Calculated properties

Task: estimate the PBEsol result for BaIr (R-3m) (at 2 GPa).
Answer: volume 31.9 A^3/atom

Q: What does PET-OMat-S (machine-learned potential) give for ordered Ga0.5Al0.5N (R3m)?
A: The volume is 11.2 A^3/atom.

Q: What does PET-MAD-S 1.6 (machine-learned potential) give for ZnIn4As4Se (R3m)?
A: The volume is 27.4 A^3/atom.

Task: estimate the MS1 result for ordered In0.25Ga0.25Al0.5P (Cm) (-4.5% biaxial strain in the (001) plane).
Answer: volume 20.6 A^3/atom

Q: What does r2SCAN give for ordered Sc0.5In0.25Ga0.25N (R3m)?
A: The volume is 11.3 A^3/atom.

Q: What does GFN1-xTB (tight binding) give for Ga3AlNP3 (Pmm2)?
A: The volume is 19.8 A^3/atom.

Q: What does TM give for CaAg2SiSe2S2 (C2)?
A: The volume is 21.8 A^3/atom.

Q: What does r2SCAN give for Rb2PtSe2 (Immm) (+3.6% biaxial strain in the (100) plane)?
A: The volume is 31.3 A^3/atom.